Simulation summary

Au4 Ga3 La2 Si1 in P-4m2, neutral point defect N$_\text{i}$, 30 atoms per supercell, pure elements as reference by r2SCAN -> formation energy -0.16 eV
WNi6Ga in P4/mmm, neutral W vacancy, 32-atom cell, from the pure elements by MS0 (remark: doubtful: it includes the strain energy of another functional's geometry) -> formation energy 1.15 eV